Compound  Space group  System  Theory  Thermoelectric power at 900 K and a carrier density of 1e+18 cm⁻³ [μV K⁻¹]  Thermoelectric power at 900 K and a carrier density of 1e+19 cm⁻³ [μV K⁻¹]  Thermoelectric power at 900 K and a carrier density of 1e+20 cm⁻³ [μV K⁻¹]  Thermoelectric power at 900 K and a carrier density of 1e+21 cm⁻³ [μV K⁻¹]
yttrium titanium oxide (Y$_{2}$Ti$_{2}$O$_{7}$)  C2/m, #12  holes in the valence band  r2SCAN+SOC  828  630  432  242